According to DFT-LDA, Mg-site Ag (AgMg) (next to 8 Mg and 6 Zn) in Zn3Mg4 (R-3) (1 out of 16) has a DOS near EF (about ±0.4 eV) of 0.296 states/eV per atom.